DFT results

We ran r²SCAN+rVV10 on boron subarsenide (B$_6$As) and found that its E$_{form}$ is -0.21 eV atom⁻¹.
We ran r2SCAN on Sc3IrCu2 (space group P-3m1) and found that its E$_{form}$ is -0.59 eV atom⁻¹.
We ran HSEsol on Ag$_2$HgGeTe$_3$S (space group Cm) and found that its E$_{form}$ is -0.19 eV atom⁻¹.
We ran r2SCAN on Hg8Cd15ReSe16S8 (space group P1) and found that its E$_{form}$ is -0.50 eV atom⁻¹.
When Li$_2$MgCdP$_2$ (space group P$\bar{4}$m2) is calculated with r²SCAN+rVV10, the E$_{form}$ is -0.72 eV atom⁻¹.
We ran r2SCAN on orthorhombic CaZrO$_3$ (space group Pnma) and found that its E$_{form}$ is -3.60 eV atom⁻¹. Experimentally, it has a formation enthalpy of -1766.9 kJ/mol (perovskite, 298.15 K).
When As$_4$Se$_3$ (space group Pnma) is calculated with r²SCAN+rVV10, the E$_{form}$ is -0.08 eV atom⁻¹.
When Y$_3$Pd$_2$ (space group R$\bar{3}$) is calculated with r2SCAN, the E$_{form}$ is -0.73 eV atom⁻¹.
When ZrTi$_2$N$_3$ (space group Immm) is calculated with r2SCAN, the E$_{form}$ is -1.89 eV atom⁻¹.
When SbSeI (space group Pnma) is calculated with r²SCAN+rVV10, the E$_{form}$ is -0.37 eV atom⁻¹. As measured, SbSeI (Pnma) has a formation enthalpy of -22.3 kcal/mol (vapour pressure measurement).
We ran r2SCAN on K$_3$ScV$_2$O$_8$ (space group P$\bar{3}$m1) and found that its E$_{form}$ is -2.80 eV atom⁻¹.
We ran r2SCAN on Cu2SiTeS2 (space group Imm2) and found that its E$_{form}$ is -0.39 eV atom⁻¹.